DFT results

Compound & Space group & Case & Theory & Remark & Result \\
\hline
SrGeTeO₆ & P312 & (0001) surface plane & band alignment (HSE06, as a correction to r2SCAN) & about 2.9 eV more on a face of like energy & hole barrier height Φh from cubic-phase SiC (HSE06) -0.94 eV \\
Co₃Fe₂Ge & Immm & (123) surface plane & r²SCAN & - & surface energy γ 2.22 J/m² \\
CdHgMg₂S₄ & I4̄2m & - & GGA-PBEsol & - & bulk modulus 59 GPa \\
SnTa₈ & C2/m & - & r²SCAN & - & magnetic moment 0.00 Bohr magnetons per atom \\
Ba3Al2Ge3 & Cmcm & - & r²SCAN & - & magnetic moment 0.00 Bohr magnetons per atom \\
Ga₂Cu₂Te₃S & C2 & - & r2SCAN with spin-orbit coupling & - & split-off energy Δ0 at the VBM in r²SCAN 0.388 eV; r2SCAN spin splitting at the valence band maximum 11 meV; linear spin-splitting coefficient at the valence band maximum (r2SCAN) 0.55 eV Å; Rashba contribution to the spin texture at the valence band edge (r2SCAN) 84 %; uniaxial share of the spin texture around the valence band maximum, calculated with r2SCAN 78 % \\
NiHg₄Ag₈Ge₃O₁₆ & P1 & - & HSE06 & - & calculated smallest direct gap 0.87 eV \\
PbNiY & P6₃mc & - & r²SCAN & - & magnetic moment 0.00 Bohr magnetons per atom \\
CoFe₇ & Im3̄m & - & r²SCAN & - & maximum on-site magnetic moment 2.82 Bohr magnetons; saturation magnetisation μ_0M_s 2.55 T; unsigned degree of spin polarisation at EF 64 %; FM stabilisation energy against the most favourable competing order 181 meV per magnetic atom \\
TiCuF₆ & P1̄ & - & r2SCAN+U+rVV10 & - & formation energy from the elements -2.97 eV/atom \\
V₃YO₉ & C2/c & - & r²SCAN & - & magnetic moment 0.00 Bohr magnetons per atom \\
Cd₂Si₂AsP₃ & C2 & - & a fit to the RPA's screening (on r2SCAN's bands) & - & inverse screening length 1.23 Å⁻¹ \\
Pt4Ag5 & I4/mmm & - & r²SCAN & - & magnetic moment 0.00 Bohr magnetons per atom \\
Pb₂SbI & R3̄m & Nᵢ center & the study of a defect (r2SCAN+rVV10, against HSE06's band edges) & - & E_form (mid-gap Fermi level, growth conditions favoring the defect) 2.33 eV; formation energy of the interstitial with the Fermi level at midgap, referenced to the pure element 1.30 eV \\
ZnHf₃C₂ & P6₃/mmc & - & r²SCAN & - & mass density 11.47 g/cm3; energy above the convex hull of competing phases 52 meV per atom; energy of cohesion 6.76 eV/atom; total DOS at the Fermi energy 0.27 per eV per atom \\
monoclinic Cu₂GeS₃ & - & (131̄) surface plane & r2SCAN+rVV10 & may be polar & surface energy γ 0.62 J/m² \\
HfTa2N & P4/nmm & - & GGA-PBEsol & - & atomic volume 14.8 Å^3/atom \\
V₃K₂O₈ fresnoite & - & (100) surface plane & r²SCAN & - & surface energy γ 0.67 J/m² \\
BaSrAuN & Cmcm & - & r²SCAN & - & atomic volume 25.5 Å^3/atom \\
Zr₂I₃Cl₃ & Amm2 & - & HSE06 & - & calculated smallest direct gap 0.91 eV; calculated Eg^SOC 0.80 eV \\
TiSi₂O₆ & C2/c & - & the study of doping limits (r2SCAN, against HSE06's band edges) & - & n-type doping limit below the CBM -1.03 eV; p-type pinning level E_pin − E_VBM 1.35 eV \\
Te2SeO7 & Pmn21 & - & HSE06 & - & calculated band gap Eg 4.53 eV \\
Bi₂O₃ & Pccn & - & HSE06 & - & magnetic moment 0.00 Bohr magnetons per atom \\
Nb₃ZrC₄ & R3̄m & (011̄8) surface plane & r2SCAN+rVV10 & - & surface energy γ 1.90 J/m² \\